Ti on Hf's site next to a vacancy of O in HfO2 (Pca21) (charge +1, spin 1/2, on the O site with 4 Hf at a mean 2.18 Å, about C1 symmetry, nucleus: O with 3 Hf at 2.03 to 2.13 Å, 2.99 Å from the atom with the most spin) was studied in r²SCAN on HSE06 geometries (remark: the electron may be partly the host's own; in a test radical the isotropic part was over 25% off the all-electron value), where its ¹⁷O isotropic hyperfine coupling constant equals -3.52 MHz and its anisotropic ¹⁷O hyperfine coupling constant b (A∥ = a + 2b) equals -0.78 MHz.